First-principles data

cubic Li9NSe3 (Pm-3m)
functional: HSE06+BSE
reflectance at 589 nm: 17.36 %
refractive index at 589 nm: 2.428

TiRu2Ni3Al4 (P4mm)
functional: r²SCAN
reflectance at 589 nm: 46.85 %
refractive index at 589 nm: 3.097
extinction coefficient at 589 nm: 2.554
refractive index at 193 nm: 1.629
extinction coefficient at 193 nm: 2.132

cubic CsVBr6 (F-43m)
functional: GGA-PBEsol
remark: doubtful: two programs disagree under PBEsol
reflectance at 589 nm: 4.033 %
refractive index at 589 nm: 1.494
extinction coefficient at 589 nm: 0.086

tetragonal ordered HgS0.375Se0.5Te0.125 (P4/mmm)
functional: GGA-PBEsol
reflectance at 589 nm: 43.56 %
refractive index at 589 nm: 3.955
extinction coefficient at 589 nm: 1.864
refractive index at 193 nm: 1.087
extinction coefficient at 193 nm: 1.479

covellite CuS (P63/mmc)
functional: r²SCAN
reflectance at 589 nm: 17.02 %
refractive index at 589 nm: 2.312
extinction coefficient at 589 nm: 0.419
refractive index at 193 nm: 2.061
extinction coefficient at 193 nm: 1.312

cubic ordered Mg0.75Cd0.25S (P-43m)
functional: G0W0+BSE
reflectance at 589 nm: 13.80 %
refractive index at 589 nm: 2.182

Hf2RhHg3 (P4mm)
functional: r²SCAN
reflectance at 589 nm: 51.16 %
extinction coefficient at 589 nm: 2.922
refractive index at 193 nm: 1.084

tetragonal Mo2Ru (I4/mmm)
functional: GGA-PBEsol
reflectance at 589 nm: 55.89 %
refractive index at 589 nm: 3.374
extinction coefficient at 589 nm: 3.386
refractive index at 193 nm: 0.779
extinction coefficient at 193 nm: 2.907

Ru2PO5 (I41/amd)
functional: r²SCAN
remark: doubtful
reflectance at 589 nm: 23.67 %
refractive index at 589 nm: 2.702

MgAg2F8 (I422)
functional: HSE
remark: doubtful: two programs disagree under PBEsol
reflectance at 589 nm: 7.543 %
extinction coefficient at 589 nm: 0.000

1T-PdSe2 (P-3m1), [1-100] axis strained uniaxially by +2%
functional: GGA-PBEsol
reflectance at 589 nm: 74.52 %
refractive index at 589 nm: 2.243
extinction coefficient at 589 nm: 4.970
refractive index at 193 nm: 1.634
extinction coefficient at 193 nm: 1.069

trigonal W2MoS2Se2Te2 (P3m1), biaxial ε∥ = -3%, (0001) plane
functional: r2SCAN+D3(BJ)
reflectance at 589 nm: 39.34 %
refractive index at 589 nm: 4.167
extinction coefficient at 589 nm: 0.883
refractive index at 193 nm: 2.028
extinction coefficient at 193 nm: 2.297

antiperovskite Sr3SnO (Pm-3m), biaxial ε∥ = -1%, (001) plane
functional: AM05
reflectance at 589 nm: 40.14 %
refractive index at 589 nm: 3.378
extinction coefficient at 589 nm: 1.846
refractive index at 193 nm: 0.827
extinction coefficient at 193 nm: 1.244

trigonal CoAg2Cu3Sn6 (P3m1)
functional: GGA-PBEsol
reflectance at 589 nm: 72.14 %
refractive index at 589 nm: 2.432
extinction coefficient at 589 nm: 4.810
refractive index at 193 nm: 0.813
extinction coefficient at 193 nm: 2.001

Ti4N5 (I4/m), +1.8% shear strain between [110] and [001]
functional: r²SCAN
reflectance at 589 nm: 39.94 %
refractive index at 589 nm: 3.604
extinction coefficient at 589 nm: 1.674
refractive index at 193 nm: 2.176
extinction coefficient at 193 nm: 1.973

tetragonal ordered Ge0.5Sn0.5Te (P4/mmm), under +3% shear between [001] and [110]
functional: GGA-PBEsol
reflectance at 589 nm: 74.84 %
refractive index at 589 nm: 3.275
extinction coefficient at 589 nm: 5.813
refractive index at 193 nm: 1.500
extinction coefficient at 193 nm: 2.158

ZrNbCN (Pmma), -0.5% biaxial strain in the (001) plane
functional: GGA-PBEsol
reflectance at 589 nm: 39.24 %
refractive index at 589 nm: 2.375
extinction coefficient at 589 nm: 2.060
refractive index at 193 nm: 2.276
extinction coefficient at 193 nm: 2.327

rhombohedral AsP3 (R3m), biaxial ε∥ = -2.25%, (0001) plane
functional: DFT-LDA
reflectance at 589 nm: 34.99 %
refractive index at 589 nm: 3.828
extinction coefficient at 589 nm: 0.492
refractive index at 193 nm: 1.889
extinction coefficient at 193 nm: 2.282

tetragonal WSn2O6 (P42/mnm)
functional: HLE17
remark: doubtful
reflectance at 589 nm: 22.47 %
extinction coefficient at 589 nm: 1.193

NiCu3 (Pmm2)
functional: GGA-PBEsol
reflectance at 589 nm: 65.04 %
refractive index at 589 nm: 2.199
extinction coefficient at 589 nm: 3.863
refractive index at 193 nm: 1.072
extinction coefficient at 193 nm: 1.682

hexagonal Lu3NiAl3Ge2 (P-62m), in the unit cell of Y3NiAl3Ge2
functional: GGA-PBEsol
reflectance at 589 nm: 53.35 %
refractive index at 589 nm: 4.010
extinction coefficient at 589 nm: 3.046
refractive index at 193 nm: 1.110
extinction coefficient at 193 nm: 2.201

monoclinic ordered Hf0.5Zr0.5Mo2O8 (C2)
functional: GGA-PBEsol
remark: doubtful: two programs disagree under PBEsol
reflectance at 589 nm: 19.75 %
extinction coefficient at 193 nm: 1.236

TiZrCN (P4mm)
functional: GGA-PBEsol
remark: doubtful: two programs disagree under PBEsol
reflectance at 589 nm: 32.04 %
extinction coefficient at 589 nm: 1.591

tetragonal NbFeGa5 (P4/mmm)
functional: GGA-PBEsol
reflectance at 589 nm: 50.65 %
refractive index at 589 nm: 3.062
extinction coefficient at 589 nm: 2.884
refractive index at 193 nm: 1.226
extinction coefficient at 193 nm: 3.080

Hf4Si2AsS (P-6m2)
functional: MS-PBEl
reflectance at 589 nm: 50.72 %
refractive index at 193 nm: 1.643
extinction coefficient at 193 nm: 2.472

orthorhombic AgInS (Ima2)
functional: rev-vdW-DF2
remark: doubtful: it relaxed to a cell whose proportions differ from the given one's by over 8%
reflectance at 589 nm: 41.00 %
refractive index at 589 nm: 3.137
extinction coefficient at 589 nm: 2.038
refractive index at 193 nm: 1.204
extinction coefficient at 193 nm: 1.723

InGeP (P63mc)
functional: r²SCAN
reflectance at 589 nm: 64.52 %
refractive index at 589 nm: 4.129
extinction coefficient at 589 nm: 4.499
refractive index at 193 nm: 0.684
extinction coefficient at 193 nm: 2.460

β-PbO2 (P42/mnm)
functional: r2SCAN+rVV10
reflectance at 589 nm: 19.01 %
refractive index at 589 nm: 2.376
extinction coefficient at 589 nm: 0.580
refractive index at 193 nm: 1.674
extinction coefficient at 193 nm: 0.845
observed: refractive index = 2.229 (plattnerite, at 589 nm, single value)

hexagonal AgNiS2 (P63/mmc), biaxial ε∥ = +2.25%, (0001) plane
functional: r²SCAN
reflectance at 589 nm: 49.66 %
refractive index at 589 nm: 3.141
extinction coefficient at 589 nm: 2.795
refractive index at 193 nm: 1.278
extinction coefficient at 193 nm: 1.106

Ni5TlAs (P4/mmm)
functional: GGA-PBEsol
reflectance at 589 nm: 59.50 %
refractive index at 589 nm: 2.198
extinction coefficient at 589 nm: 3.389
refractive index at 193 nm: 1.771
extinction coefficient at 193 nm: 1.863

cubic MoCl3 (Pm-3m)
functional: MS-PBEl
reflectance at 589 nm: 3.725 %
refractive index at 589 nm: 0.713
extinction coefficient at 589 nm: 0.167
refractive index at 193 nm: 1.361
extinction coefficient at 193 nm: 1.295

orthorhombic Ag4IrPtNi2Al8 (Fmm2)
functional: GGA-PBEsol
reflectance at 589 nm: 55.97 %
refractive index at 589 nm: 2.973
extinction coefficient at 589 nm: 3.350
refractive index at 193 nm: 1.368
extinction coefficient at 193 nm: 1.886